Calculated properties

Within r²SCAN, YNi3Fe4O12 (#204) is found to have a ΔHf of -1.6 eV atom⁻¹. Within GGA-PBE, LiSr2RuO6 (#87) is found to have a ΔHf of -1.9 eV atom⁻¹. Within HSE, KBiF6 (potassium hexafluorobismuthate(V)) (#148) is found to have a ΔHf of -2.2 eV atom⁻¹. KZnSb2 (#129) was studied in r²SCAN+rVV10, where its ΔHf equals -0.3 eV atom⁻¹. Within GGA-PBE, KGaSe2 (#140) (treated as non-magnetic) is found to have a ΔHf of -0.9 eV atom⁻¹. Within r²SCAN+rVV10, RbFe2P2 (#139) is found to have a ΔHf of -0.5 eV atom⁻¹. Sr2CoGa2O7 (#113) was studied in r²SCAN, where its ΔHf equals -2.2 eV atom⁻¹. MgCoNiGa (#216) (treated as non-magnetic) was studied in r²SCAN, where its ΔHf equals -0.1 eV atom⁻¹. Within GGA-PBE, SrIn2As2 (R-3m) is found to have a ΔHf of -0.6 eV atom⁻¹. EuTc5H4 (Cmmm) was studied in r²SCAN, where its ΔHf equals 0.1 eV atom⁻¹. Sr3NiTaO7 (#63) was studied in r²SCAN+U, where its ΔHf equals -2.9 eV atom⁻¹. Within r²SCAN+rVV10, ScAl3C3 (#194) is found to have a ΔHf of -0.5 eV atom⁻¹. Ni6AlSi (#123) was studied in r²SCAN, where its ΔHf equals -0.4 eV atom⁻¹. Within r²SCAN, Hf4SnB2Te (#187) is found to have a ΔHf of -0.7 eV atom⁻¹. Within r²SCAN, Ba3Sc2O5Cl2 (I4/mmm) is found to have a ΔHf of -3.4 eV atom⁻¹. Li2NiMn3O8 (#166) was studied in r²SCAN+U, where its ΔHf equals -1.9 eV atom⁻¹.